First-principles data

Formula, Symmetry, Case, Method, Remark, Result
monoclinic hafnium dioxide, P2_1/c, aluminum–vacancy defect pair (Al_Hf–V_O), hybrid DFT (HSE06), the host may rearrange around Al_Hf(+1), binding energy (positive if they attract) (Fermi level at the host's own trapped hole's level) 0.58 eV
monoclinic zirconium oxide, -, strontium–tantalum defect pair (Sr_Zr–Ta_Zr), hybrid DFT (HSE06), -, binding energy (positive if they attract) (Fermi level at mid-gap) 0.52 eV; binding energy (positive if they attract) (Fermi level at the conduction band's bottom) 0.17 eV